First-principles data

[r2SCAN+rVV10] K5AsS4Br2 in Amm2: hole mass (along b) = 1.5 m_e, hole mass (along c) = 2.3 m_e
[r2SCAN+rVV10] PuLiBr3 in P21/m: hole mass (along b) = 1.5 m_e, hole mass (at 3° from c) = 5.6 m_e, hole mass (at 3° from the normal to the bc plane) = 23 m_e
[r2SCAN+rVV10] C32H30Cu2N6O6 in P-1: hole mass (at 9° from [111]) = 36 m_e
[r2SCAN meta-GGA] YAg2SbS4 in P2/m: hole mass (at 18° from c) = 0.11 m_e, hole mass (at 18° from the normal to the bc plane) = 0.63 m_e, hole mass (along b) = 0.87 m_e